DFT results

Formula & Space group & System & Functional & Surface energy [J/m²] \\
\hline
HfSn2S4 & Pbam & (010) surface & r²SCAN+rVV10 & 0.27 \\